Calculated properties

PBE+D3(BJ) run on 1T-PtSSe, two-dimensional (2D) nanosheet, N = 4 layers finished: cleavage energy E_cl = 0.7 J m⁻²
PBE run on (112̄0)-oriented Cs₂O surface (R3̄m), 6.4 Å thick film finished: ionization potential (IP) = 2.3 eV
r²SCAN run on Ba₂H₆CoO₆ (P2₁/c), cobalt-site chromium (Cr_Co), on 1 of 4 sublattice sites finished: total spin moment per cell = 13 Bohr magnetons, maximum local spin moment = 3.028 Bohr magnetons
WC run on cubic perovskite SrTiO₃, titanium-site niobium (Nb_Ti), on 1 of 8 sublattice sites finished: calculated maximum gap around the Fermi energy = 1.830 eV, calculated ε(lowest unoccupied) − ε(highest occupied) = 0.000 eV; vs lab value: undoped SrTiO3 (Pm-3m): band gap 3.2 eV (298 K)
PBE run on ZrTiSi2, (100) film, about 7 Å thick (on the ordered crystal's own axes) (remark: doubtful: the average over energy may be far from the value at the Fermi level itself, and can even change the other way) finished: DOS within ~0.2 eV of E_F = 0.617 states/eV per atom
SCAN run on α-Si₃N₄ (P31c) (remark: doubtful: it includes the strain energy of another functional's geometry) finished: formation energy = -1.3 eV atom⁻¹; vs lab value: formation enthalpy -828.9 kJ/mol (α)
WC run on AgGaSeS (I2₁2₁2₁) (remark: doubtful: it includes the strain energy of another functional's geometry) finished: AgGaS₂–AgGaSe₂ mixing energy (I4̄2d endmembers as reference) = 4.345 meV/atom
PET-OMAD-S (machine-learned potential) run on Ga7P4Sb3 (R3) finished: θ_D^el = 316.6 K